| crystal | space group | case | functional | remark | result |
|---|---|---|---|---|---|
| hexagonal lanthanum oxide | No. 164 | nearest-neighbor Y_La–F_O pair, charge +1, on the O site with 6 La at 2.73 Å, atom: Y with 6 O at 2.20 to 2.58 Å and 1 F at 2.86 Å, part of the defect | r²SCAN | - | ground-state partial charge on yttrium from Bader analysis 2.19 e |
| Y on Ti's site in amorphous Ti35Al15N50 | - | mean over sites | r²SCAN | a learned potential made the glass | net atomic charge of Y from Bader analysis 1.89 e; QTAIM atomic volume of Y 13.2 Å3; m_Y 0 μ_B; nearest-neighbour distance from Y 2.21 Å |